First-principles data

Compound; System; Functional; Remark; Calculated mean energy of the minority-spin Ga p level in the gap (above the valence band edge) [eV]; Calculated bottom of the minority-spin Ga p level in the gap (above the valence band edge) [eV]; Calculated top of the minority-spin Ga p level in the gap (above the valence band edge) [eV]; Filling of the minority-spin Ga p level in the gap [%]; Share on Ga of the minority-spin Ga p level in the gap [%]
3C-SiC (F-43m) containing 3.0×10²¹ cm⁻³ of substitutional Ga_C (6.25% of the C sublattice); neutral dopants in a periodic supercell, undoped r2SCAN lattice parameters, without SOC; LAK on r2SCAN geometries; "not checked against measurements; its carriers are neither clearly free nor bound; the valence band edge is ill-defined"; 1.04; 0.64; 1.45; 76; 31
3C-SiC (F-43m) with Ga on 0.926% of the C sites (4.5×10²⁰ cm⁻³); periodic array of neutral dopants, at the undoped r2SCAN lattice, no spin-orbit coupling; TASK on r2SCAN geometries; not checked against measurements; 1.15; 1.11; 1.20; 67; 30